{"compound": "F2 adsorbate on a distorted, bare cubic TaN(100) slab", "system": "coverage 0.65 per nm², reacted: split into 2 × F (on Ta), 1 F-F bond opened", "method": "rev-vdW-DF2", "remark": "the same calculation in r2SCAN+rVV10 missed its lab check; the thin slab distorts; the surface is metastable, as it has a lower form", "reactive adsorption energy from the gas (negative if exothermic) [eV]": -9.41}
{"compound": "the reaction RhCl(PF3)2* → Rh(PF3)2* + Cl* on Rh(111) precovered with 10.2 Si per nm²", "system": "1.57 nm² cell", "method": "rev-vdW-DF2", "remark": "this method missed its lab check on clean surfaces' barriers; no saddle, as the path falls straight to the products", "E_a,app along the proposed path (gas-phase reactant as reference) [eV]": -3.61}
{"compound": "gaseous HfCl3(NHMe)", "method": "PBE0-D3(BJ)", "total dipole moment [D]": 3.00, "energy of the highest occupied molecular orbital [eV]": -7.72, "computed frontier orbital energy gap [eV]": 6.17, "zero-point vibrational energy (ZPVE) [kJ/mol]": 149.6, "standard molar entropy at 298 K [J/(mol K)]": 427, "calculated harmonic wavenumber of the strongest IR absorption band [1/cm]": 494}
{"compound": "breakup of surface-bound SiBrI into surface-bound SiBr and I fragments on (021)-oriented, Si-terminated C49 TiSi2 (crystal axes chosen so that a < c < b)", "method": "r2SCAN+rVV10//rev-vdW-DF2", "remark": "not checked against measurements", "reaction energy relative to isolated adsorbed species, without coadsorbate interactions [eV]": -1.05}
{"compound": "clean Si0.75Ge0.25(001)-(2×1), coherently strained to the Si lattice constant (−1.0%)", "system": "reaction BH3(g) → BH2* + H* (dissociative adsorption; BH2 goes to the Ge atom and H to the Si atom) at the two atoms of one dimer (bare Si and bare Ge), 2.36 nm² cell", "method": "RPBE//r2SCAN+rVV10", "remark": "r2SCAN+rVV10 missed its lab check on barriers; one random arrangement of the alloy", "activation energy with respect to the adsorbed reactant [eV]": 0.15, "ΔE‡ measured from the infinitely separated reactants [eV]": -1.11}
{"compound": "amorphous InGaZnO_x (In/Ga/Zn molar ratio 1/1/2)", "system": "Zn atom (neighbours O at 1.90, 1.92, 2.02 and 2.15 Å; nearest metal Zn at 2.92 Å; 2.46 Å from the defect) at interstitial H (charge +1; as a hydroxyl; nearest metals Zn at 2.3 Å, Zn at 2.5 Å, Ga at 2.5 Å, In at 2.9 Å and Ga at 3.0 Å)", "method": "r²SCAN", "remark": "not checked against measurements; a learned potential made the glass; without the cell's charged background, about 0.2 eV higher per unit of positive charge; with the core hole its sign may differ", "ΔE_B(Zn 1s, initial state) with respect to the pristine-film Zn average [eV]": 0.39, "initial-state contribution to the Zn 1s binding energy shift, referenced to the same atom with no defect present [eV]": -0.41}
{"compound": "short-circuited MoN(0001)/Ga0.67Sc0.33N(0001)/MoN(0001) capacitor with a wurtzite film and N-terminated electrodes", "system": "8 cation planes thick, ordered alloy with zigzag chains of the rarer cation, NiAs-type MoN strained to fit the film, abrupt single-domain model", "method": "PBEsol on r2SCAN+rVV10 geometries", "remark": "the same calculation in HSE06 missed its lab check; an electrode reconstructed", "electron SBH at the interface on the tail side of the polarization vector [eV]": 2.50, "electron injection barrier at the electrode to which the polarization points [eV]": 2.28, "hole barrier height for polarization directed away from the interface [eV]": 0.53, "p-type Schottky barrier with polarisation pointing towards the interface [eV]": 0.74}
{"compound": "CH3CH(CH2)NCHCNCCH2 adsorption on Ni-terminated δ-Ni2Si(100), axes ordered b < a < c", "method": "rev-vdW-DF2", "remark": "this method missed its lab check", "formation energy relative to CH4(g), NH3(g) and H2(g) [eV]": 8.34}